Calculated properties

According to r2SCAN, TeSO4 (Cc) has a 5s orbital population per Te atom (occupied states) of 1.5, a centroid of the occupied Te 5s PDOS (E_VBM = 0) of -9.07 eV, a 5p orbital population per Te atom (occupied states) of 1.8, a centroid of the occupied Te 5p PDOS (E_VBM = 0) of -5.33 eV, a 3p orbital population per S atom (occupied states) of 2.1 and a centroid of the occupied S 3p PDOS (E_VBM = 0) of -5.34 eV.
According to r2SCAN+rVV10, ScGeTe3 (P2_1/m, monoclinic) has a 3d orbital population per Sc atom (occupied states) of 1.7, a scandium 3d band centre (filled states only, Fermi level at zero) of -1.88 eV, a 4s orbital population per Ge atom (occupied states) of 1.7, a germanium 4s band centre (filled states only, Fermi level at zero) of -7.59 eV, a 4p orbital population per Ge atom (occupied states) of 2.2 and a 5s orbital population per Te atom (occupied states) of 1.8.
At the r2SCAN+U+rVV10 level, Cs2MgCrBr6 (C2/m, monoclinic) shows a 5p orbital population per Cs atom (occupied states) of 6.0, a centroid of the occupied Cs 5p PDOS (E_VBM = 0) of -8.05 eV, a 3d orbital population per Cr atom (occupied states) of 4.6, a centroid of the occupied Cr 3d PDOS (E_VBM = 0) of -2.08 eV, a 4p orbital population per Br atom (occupied states) of 5.7 and a centroid of the occupied Br 4p PDOS (E_VBM = 0) of -2.94 eV.
According to r2SCAN+rVV10, Mn2SnTe4 (Pnma, orthorhombic) has a 3d orbital population per Mn atom (occupied states) of 5.4, a manganese 3d band centre (filled states only, Fermi level at zero) of -3.61 eV, a 5s orbital population per Sn atom (occupied states) of 1.4, a tin 5s band centre (filled states only, Fermi level at zero) of -8.59 eV, a 5p orbital population per Sn atom (occupied states) of 2.3 and a 5s orbital population per Te atom (occupied states) of 1.8.